First-principles data

Q: What does DD-PBE0 on HSE06 geometries give for the complex formed by substitutional arsenic and a fluorine interstitial defect in diamond cubic elemental silicon (charge +1, spin 1/2, about Cs symmetry, nucleus: Si with 1 F at 1.84 Å, 2 Si at 2.32 Å and 1 As at 2.40 Å, with the most spin) (remark: this charge is never the stable one; probably depends on the cell's size; the isotropic part lacks core polarization)?
A: The A_iso(²⁹Si) is -142 MHz and the silicon-29 dipolar hyperfine coupling constant (A∥ − A_iso)/2 is -21.8 MHz.